Simulation summary

Formula, Space group, Case, Theory, Remark, Result, measured
Fe2CaPAs, I4mm, "(100) slab, 3.8 Å film", GGA-PBE, doubtful, electronic DOS in a window of about ±0.2 eV centered on the Fermi energy 1.297 states/eV per atom, -
CdZnHg2Te4, I-42m, -, Stillinger-Weber (force field), -, volume per atom 32.4 Å3/atom, -
NbTaAl2O8, Pnc2, "neutral Al-site vacancy (site 2 of 2), 48-atom cell, from the pure elements", r²SCAN, -, energy of formation 12.83 eV, -
ordered GaSe0.5S0.5, P3m1, "atomically thin sheet, 1 layer", PBE+D3, -, calculated min. direct gap 2.304 eV, -
Al6CuAg, P4/mmm, -, LDA, -, length of lattice vector a 5.569 Å; unit-cell edge length c 3.931 Å, -
C49 HfSi2, -, "(001) slab, 9.1 Å film", GGA-PBE, -, vacuum work function 4.33 eV, HfSi2 (Cmcm): work function 4.51 eV (298 K)
ScInN2, P3m1, "(11-20) surface, 5.3 Å film", HSEsol, -, calculated electronic band gap 1.88 eV, -
Sb2SeTe2, C2/m, "(010) slab, 4.2 Å film", GGA-PBE, -, ionization potential 4.51 eV, -
perovskite KMgF3, Pm-3m, "Cu substituting for Mg, 25% Cu", GGA-PBEsol, -, calculated width of the largest electronic gap close to EF 4.364 eV; calculated HOMO-LUMO gap 0.000 eV, -
Ta2AsP, Imm2, "(100) surface, 8.4 Å film", GGA-PBE, -, mean nearest-neighbour distance 2.502 Å; film thickness measured between the outermost atomic centers 7.150 Å; closest atom–atom distance 2.360 Å, -
L12 Ni3Mn, Pm-3m, "(111) slab, 6.2 Å film", GGA-PBE, -, electronic DOS in a window of about ±0.2 eV centered on the Fermi energy 1.226 states/eV per atom; spin polarisation near the Fermi level -38.74 %; largest atomic spin magnetic moment 3.668 μB, -
NbTa2C3, Immm, "substitutional Mn impurity at the Ta site, 25% Mn", GGA-PBE, -, length of lattice vector a 3.135 Å; length of lattice vector b 4.445 Å; unit-cell edge length c 9.424 Å; average of the 6 shortest interatomic distances from the doping site 2.176 Å; volumetric strain based on volume per atom -2.666 %, -
SnGe, F-43m, -, SevenNet-l3i5 (machine-learned potential), -, volume per atom 28.9 Å3/atom, -
ordered Mg0.75Zn0.25O, C2/m, "(010) slab, 4.5 Å film", GGA-PBEsol, -, E_surf 2.23 J/m2, -
AlGaScN3, P3m1, -, GGA-PBE, doubtful: it includes the strain energy of another functional's geometry, formation energy from the elements -1.08 eV per atom, -
Ag2GaVTe4, I-4, "neutral V vacancy, 32-atom cell, from the pure elements", LDA, doubtful, energy of formation 0.02 eV, -
NbSSe, -, "substitutional Br impurity at the Se site in a sheet, 25% Br", GGA-PBE, -, electronic DOS in a window of about ±0.4 eV centered on the Fermi energy 0.527 states/eV per atom, -
ordered Ga0.8Al0.2As, Imm2, "(100) slab, 6.0 Å film", HSE06@PBE, -, calculated min. direct gap 1.055 eV, "Ga0.8Al0.2As (alloy, F-43m): band gap 1.76 eV (film, low temperature, -400 mV bias, photocurrent onset)"
Pt2Mo-type Ni2V, Immm, "(001) slab, 11.3 Å film", GGA-PBEsol, -, mean nearest-neighbour distance 2.473 Å; film thickness measured between the outermost atomic centers 9.903 Å; closest atom–atom distance 2.471 Å, -
TiSi, -, "(100) surface slab, about 7 Å thick, with Hf for the outermost Ti", GGA-PBEsol, -, electronic DOS in a window of about ±0.2 eV centered on the Fermi energy 0.572 states/eV per atom, -
ZrHfSiGe, Pmn21, "(100) slab, 3.8 Å film", GGA-PBEsol, -, E_surf 1.94 J/m2, -
ordered Hf0.5Zr0.5O2, P21, "(100) slab, 10.1 Å film", GGA-PBE, -, electron affinity 3.63 eV, -
InGaSSe, R3m, -, PBE+D3, doubtful: it includes the strain energy of another functional's geometry, formation energy from the elements -0.62 eV per atom, -
AuYGe, P63mc, "(11-20) slab, 4.5 Å film", GGA-PBE, doubtful, electronic DOS in a window of about ±0.2 eV centered on the Fermi energy 0.328 states/eV per atom, -